formula, symmetry, system, theory, result, experimental value
Li4SrN2, I41/amd, -1.5% biaxial strain in the (001) plane, PBEsol+D3(BJ), electron effective mass 0.27 electron masses, -
TaNbAsP, Imm2, -0.8% uniaxial strain along [010], PET-OMat-S (machine-learned potential), "energy relative to the unstrained cell 0.654 meV/atom; uniaxial stress, positive in tension -1.560 GPa", -
trigonal TaMoS2Se2, #156, at 6 GPa, r²SCAN+rVV10, density of states at the Fermi level 0.493 states/eV per atom, -
fluorite-type ScH2, Fm-3m, +3% biaxial strain in the (001) plane, r²SCAN, density 2.763 g/cm³; mean distance to the nearest neighbour 2.094 Å; shortest distance from H to its first shell of neighbours 2.094 Å; longest distance from H to its first shell of neighbours 2.094 Å; strain normal to the (001) plane -2.006 %, unstrained ScH2 (Fm-3m): density = 2.851 g/cm³ (X-ray)